{"compound": "Sm-Bi compound Sm₃Bi₇", "space_group": "Immm", "system": "(0 0 1) surface", "method": "r2SCAN+rVV10", "surface energy σ [J m-2]": 0.71}
{"compound": "Ga3AlN4", "space_group": "Pm", "system": "(010) surface", "method": "r2SCAN meta-GGA", "surface energy σ [J m-2]": 2.15}
{"compound": "barium niobium oxide (BaNb₇O₉)", "space_group": "P4/mmm", "system": "(0 0 1) surface", "method": "r2SCAN meta-GGA", "surface energy σ [J m-2]": 1.10}
{"compound": "ordered MnGe₀.₅Si₀.₅(1 0 2̄) surface", "space_group": "P2₁", "method": "r2SCAN meta-GGA", "surface energy σ [J m-2]": 1.34}
{"compound": "LuMg2S3", "space_group": "P-3m1", "system": "(10-12) surface", "method": "r2SCAN+rVV10", "surface energy σ [J m-2]": 0.74}
{"compound": "samarium nickel boride (SmNiB₄)", "space_group": "Cmmm", "system": "(0 2 1) surface, ISPIN = 1", "method": "r2SCAN meta-GGA", "surface energy σ [J m-2]": 1.88}
{"compound": "copper gold tantalum telluride (Cu₃Au₃Ta₂Te₈)", "space_group": "R3m", "system": "(0001) surface", "method": "r2SCAN meta-GGA", "remark": "may be polar", "surface energy σ [J m-2]": 0.47}
{"compound": "Hg3Se2S", "space_group": "C2", "system": "(10-1) surface", "method": "r2SCAN+rVV10", "surface energy σ [J m-2]": 0.36}
{"compound": "CsHfO₂F(1 1 2) surface", "space_group": "P4/mmm", "method": "r2SCAN+rVV10", "surface energy σ [J m-2]": 0.71}
{"compound": "TaRhGe", "space_group": "F-43m", "system": "(111) surface", "method": "r2SCAN+rVV10", "remark": "may be polar", "surface energy σ [J m-2]": 2.56}
{"compound": "beryllium nickel oxide (Be₂NiO₃)", "space_group": "P4₂/mmc", "system": "(1 0 0) surface, ISPIN = 1", "method": "r2SCAN meta-GGA", "remark": "may be polar", "surface energy σ [J m-2]": 1.88}
{"compound": "CaLu2O4", "space_group": "Pnma", "system": "(302) surface", "method": "r2SCAN meta-GGA", "surface energy σ [J m-2]": 1.28}
{"compound": "platinum aluminum silicide (Pt₃Al₄Si₄)", "space_group": "Ibam", "system": "(0 1 0) surface", "method": "r2SCAN meta-GGA", "surface energy σ [J m-2]": 1.13}
{"compound": "niobium vanadium oxide (Nb₃VO₈)", "space_group": "P4̄m2", "system": "(2 0 1) surface", "method": "r2SCAN meta-GGA", "surface energy σ [J m-2]": 1.02}
{"compound": "Na2ZnSn4Ge", "space_group": "Cc", "system": "(11-2) surface", "method": "r2SCAN meta-GGA", "remark": "may be polar", "surface energy σ [J m-2]": 0.57}
{"compound": "Hf₃Ti₂Si₃B(101̄0) surface", "space_group": "P6₃/mcm", "method": "r2SCAN meta-GGA", "surface energy σ [J m-2]": 1.94}
{"compound": "Ba-Ag compound BaAg₈", "space_group": "Imm2", "system": "(0 0 1) surface", "method": "DFT (PBEsol)", "surface energy σ [J m-2]": 0.67}
{"compound": "AgSn3", "space_group": "Pmmm", "system": "(102) surface", "method": "r2SCAN meta-GGA", "surface energy σ [J m-2]": 0.34}
{"compound": "LiNiPO4", "space_group": "Cmcm", "system": "(100) surface", "method": "r2SCAN+U", "remark": "perhaps lowered by a distortion", "surface energy σ [J m-2]": 1.01}
{"compound": "ScNbO4", "space_group": "I-4m2", "system": "(101) surface", "method": "r2SCAN meta-GGA", "surface energy σ [J m-2]": 0.84}
{"compound": "bismuth antimonide (Bi₂Sb)", "space_group": "P3̄m1", "system": "(022̄1) surface", "method": "r2SCAN+rVV10", "remark": "perhaps lowered by a distortion", "surface energy σ [J m-2]": 0.47}
{"compound": "aluminum zirconium nitride (AlZr₄N₃)", "space_group": "P6₃/mmc", "system": "(101̄2) surface", "method": "DFT (PBEsol)", "surface energy σ [J m-2]": 2.07}
{"compound": "SrPbHg₆Ti₈O₂₄(101̄1) surface", "space_group": "R3", "method": "r2SCAN meta-GGA", "surface energy σ [J m-2]": 0.61}
{"compound": "lutetium oxyhydride(1 1 1̄) surface", "space_group": "P2₁/c", "method": "r2SCAN meta-GGA", "surface energy σ [J m-2]": 0.91}